DFT results

crystal; space group; system; theory; remark; result
tetragonal (P42/nmc) Hf0.5Zr0.5O2 with Sc on 6.25% of the cation sites and compensating vacancies on 1.56% of the O sites; -; clamped to the polar phase's (111) plane at +3% biaxial strain, in its own lowest orientation, one quasi-random Hf15Zr15Sc2O63 cell; DFT-PBEsol; "not checked against measurements; the tetragonal cell is distorted, and is tetragonal only on average"; mean optical dielectric constant 5.24
I adatom defect in free-standing monolayer MoS2 (2H phase); -; -; rev-vdW-DF2; not checked against measurements; uncharged defect formation energy with solid iodine as the reservoir 0.86 eV
amorphous InGaZnO4 generated with a cooling rate of 3 K/ps; -; "In atom (bonded to 6 O; 3.61 Å from the defect) at an O vacancy (charge +2; the missing O was bonded to 2 Ga and 2 Zn; nearest metals Ga at 2.1 Å, Zn at 2.2 Å, Zn at 2.3 Å, Ga at 2.3 Å and In at 3.4 Å)"; HSE06 on r2SCAN geometries; "such values missed their lab check, which had only other elements; a learned potential made the glass; the sign means little, as η is near 1"; indium-115 quadrupolar coupling C_Q 228 MHz
Si(100)-(2×1) with one OH and one H coadsorbed on each dimer in a non-alternating arrangement along the row; -; "surface O atom (bonded to H and Si, and to Mg of the adsorbate; donating an H bond to O; level with the adsorbate-free surface's top heavy atom) beside intact adsorbed MgCp2, coverage 0.85 per nm²"; r2SCAN on r2SCAN+rVV10 geometries; -; "initial-state Bader charge of O (no core hole) -1.51 e; Bader charge on core-ionised O, counting the hole's positive charge -0.97 e"
gas-phase dissociation GeMeBr3 → GeMeBr2 + Br; -; -; PBE0-D3(BJ)//ωB97X-D3(BJ); not checked against measurements; bond dissociation energy (BDE) at 0 K 3.32 eV
bare W(110) slab; -; "tetrakis(dimethylamido)molybdenum adsorbed on a full inhibitor layer of bis(dimethylamino)dimethylsilane (bound by SiMe2(NMe2)2 → SiC4H12N* + C2H6N*; 1.3 per nm²), less one molecule per cell,, 1.48 nm² cell"; optB88-vdW//r2SCAN+rVV10; "not checked against measurements; the inhibitors move aside, over an unknown barrier"; E_ads of the molecule (negative = bound) -2.70 eV
M-phase (P21/c) ZrO2 (001) film with 12 layers of metal ions and vacuum on both sides; -; bare; r2SCAN+rVV10; not checked against measurements; "E_surf (mean of both faces) 1.83 J m-2; energy with respect to the bulk monoclinic (P21/c) phase 256.2 meV per cation; magnitude of the vacuum potential step across the slab 0.00 eV"
a-In–Ga–Zn–O with cation ratio In:Ga:Zn = 10:1:1; -; "O atom (neighbours In at 2.11 Å (which has 6 O), In at 2.12 Å (4 O), In at 2.20 Å (5 O), In at 2.20 Å (6 O); 2.68 Å from the defect) at an O vacancy holding one H (charge +1; as H on metal; the missing O was bonded to 4 In; nearest metals In at 2.2 Å, In at 2.2 Å, In at 2.3 Å, In at 2.3 Å and In at 3.4 Å)"; DFT (r2SCAN); "such values missed their lab check; a learned potential made the glass"; "electric quadrupole coupling constant C_Q of the O-17 nucleus -2.05 MHz; EFG tensor asymmetry 0.74"
CH3C(CH)NH2/Rh(111); -; -; r2SCAN+rVV10//rev-vdW-DF2; "the same calculation in rev-vdW-DF2 missed its lab check; the slab's lower magnetic state isn't used"; formation energy w.r.t. CH4(g) + NH3(g) + H2(g) 1.75 eV
TaAs; I41md; free-standing 1.21 nm thick (100) film, 7 atomic layers; DFT (r2SCAN); "this method missed its lab check on elements' work functions; magnetic here, unlike the bulk, perhaps spuriously"; work function 4.77 eV
NiCp2 adsorbed on bare Mo(110); -; coverage 0.89 per nm², intact; rev-vdW-DF2; "partly dissociated, with a bond stretched by over 18%; at best metastable, as a reacted form is lower in r2SCAN+rVV10"; length of the shortest adsorbate-to-surface Ni-Mo bond 2.45 Å
HfO2; P42/nmc; In on Hf's site, with the pure elements as reservoirs; hybrid DFT (HSE06); "a hybrid suits this metal reservoir poorly; not checked against measurements"; "defect formation energy with E_F halfway between the VBM and CBM 6.12 eV; most stable charge state with the Fermi level at midgap -1 e; formation energy E_f of the defect with charge -1 for a Fermi level at the top of the valence band 9.27 eV; formation energy E_f of the defect with charge -3 for a Fermi level at the top of the valence band 20.12 eV"
cubic aluminum; Fm-3m, No. 225; cleavage through a sheet of Pb on Al sites in the (111) plane, 3.63 Pb per nm² or 1 per 4 primitive cells of the plane, neutral cell, cut between atomic planes 2.30 Å apart; r2SCAN+rVV10 on r2SCAN geometries; the same calculation in r2SCAN missed its lab check; "segregation energy per Pb atom from the bulk to the relaxed fracture surface (negative for an embrittler) -2.06 eV; relative change in relaxed cleavage energy compared with the pristine crystal -54.5 %"
hexagonal silicon carbide; P6_3mc, No. 186; Hf on Si's site at the triple Shockley stacking fault (5,3) on (0001), 4H polytype, Zhdanov numbers counted towards the Si face, charge 0; r2SCAN (VASP); -; "QTAIM charge of Hf in the site adjacent to the fault plane 2.0 e; minimum Hf–C separation for the site nearest the fault plane 2.087 Å; off-center displacement of Hf at the site closest to the fault plane 0.01 Å; QTAIM charge of Hf at a site remote from the fault 2.0 e; smallest hafnium–carbon separation well away from the fault 2.092 Å; Hf off-site displacement (far from the fault plane) 0.06 Å"
the gas-phase reaction BH3 → BH2 + H; -; -; r2SCAN-D4//PBE0-D3(BJ); not checked against measurements; bond dissociation energy at 298 K (as an enthalpy) 421.3 kJ mol⁻¹
α-cristobalite SiO2(101) with 4.9 Q3 silanols (single Si-OH) per nm²; -; "reaction O-Mo(NtBu)2(NMe2)* → O-Mo(NtBu)(NMe2)(NH)* + Me2C=CH2 (alkene elimination; following O-H* + Mo(NtBu)2(NMe2)2 → O-Mo(NtBu)2(NMe2)* + HNMe2; the grafted Mo is bonded to one O of the surface), 1.63 nm² cell"; transition-state theory on RPBE//r2SCAN+rVV10; "not checked against measurements; a lower path may exist"; "decadic logarithm of the kinetic constant in 1/s for an intermediate crossing the barrier at 100 °C -17.0; decadic logarithm of the kinetic constant in 1/s for an intermediate crossing the barrier at 200 °C -10.5; decadic logarithm of the kinetic constant in 1/s for an intermediate crossing the barrier at 300 °C -6.3; decadic logarithm of the kinetic constant in 1/s for an intermediate crossing the barrier at 400 °C -3.2"
wurtzite-type CoO(0001) surface with a bridging OH coverage of 5.7 nm⁻² (model of the native oxide of Co); -; "reaction Ru(EtCp)2 → C14H17Ru* + H* (by C-H scission; Ru(EtCp)2 = bis(ethylcyclopentadienyl)ruthenium) at a full inhibitor layer of aniline (bound by aniline + OH* → C6H6N* + H2O; 3.6 per nm²), 1.40 nm² cell, gas at 10 Pa"; transition-state theory on optB88-vdW//r2SCAN+rVV10; "not checked against measurements; an unconfirmed saddle; other bonds change too; this method nearly closes the oxide's gap; with estimated vibrations"; log10 of the rate constant of the reverse reaction in s⁻¹ at 250 °C 7.6
Pca2₁ ZrO2 with 12.5% Sn on the cation sites; -; stress-free, one quasi-random Zr28Sn4O64 cell, uniform polarization reversal through the tetragonal structure; DFT (LDA); not checked against measurements; "ΔE_sw (switching barrier) 33.8 meV per formula unit; ΔE(reversed − initial), same dopant site occupancy -0.4 meV per formula unit; spontaneous polarization P_s (half the switched charge along c) 53.1 μC/cm²"
Ga-N cleavage by HF2⁻(aq) in a model of GaN in alkali (cluster: [Ga(OH)3-NH2]⁻); -; 3 further explicit waters, etchant at 1 mol/L, a path on which the metal first binds the new group; r2SCAN-D4/SMD//B3LYP-D4; "this method missed its lab check; continuum solvation is poor at so high a charge; the metal has fewer neighbors than in many solids, so may react far more easily than its film; the metal may hold too few waters; ωB97M-V's barriers on metals are below measured ones"; "effective activation Gibbs energy at 25 °C (maximum rise above the lowest preceding minimum, reactants included) 20.1 kJ mol⁻¹; log10 of the per-bond transition state theory rate in s⁻¹ at 25 °C in 1 M etchant 9.3"
Mg/Nb co-doped zinc-blende GaN (8.33% Mg and 4.17% Nb, as fractions of cation sites); -; stress-free, one quasi-random Ga42Mg4Nb2N48 cell; DFT (LDA); the same calculation in HSE06 missed its lab check; calculated E_g (counting any defect levels) 1.34 eV
AlN(10-10) surface without adsorbates; -; "reaction N2H4(g) → N2H3* + H* (dissociative adsorption; N2H3 goes to the Al atom and H to the N atom) at two bonded surface atoms (bare Al and bare N), 1.23 nm² cell"; transition-state theory on RPBE//r2SCAN+rVV10; r2SCAN+rVV10 missed its lab check on barriers; "log10 of the rate coefficient in s⁻¹ for crossing the barrier out of the adsorbed state at 1100 °C 11.7; log10 of the rate coefficient in s⁻¹ for crossing the barrier out of the adsorbed state at 1350 °C 12.0; log10 of the rate coefficient in s⁻¹ for crossing the barrier out of the adsorbed state at 1600 °C 12.1"
gas-phase dissociative electron attachment e⁻ + SiI(OMe) → SiI + OCH3⁻; -; -; PBE0-D3(BJ)//ωB97X-D3(BJ); not checked against measurements; E_th (thermochemical, 0 K) 3.05 eV
Co; P63/mmc; free-standing 0.45 nm diameter [0001] nanowire, 6 atoms per repeat, 300 K, current along the wire; r2SCAN on rescaled PBEsol geometries; "not checked against measurements; a lower magnetic state may have been missed"; "ballistic conductance G with a rigid -0.2 eV shift of the Fermi level 3.22 G₀; ballistic conductance G with a rigid -0.1 eV shift of the Fermi level 3.00 G₀; ballistic conductance G with a rigid +0.1 eV shift of the Fermi level 3.74 G₀; ballistic conductance G with a rigid +0.2 eV shift of the Fermi level 5.05 G₀"
encounter complex in the gas-phase addition reaction of MoO2Br2 with NH3 yielding Mo(NH2O)(OH)Br2; -; singlet; ωB97X-D3(BJ); -; "relative entropy at 298 K and 1 bar (vs. separated reactants) -144.0 J/(mol K); Mo–N bond length (additional bond between the reactants) 2.29 Å; Mayer bond order of the additional Mo–N bond between the two reactants 0.44; sum of Hirshfeld charges on the atoms of the first reactant -0.27 e"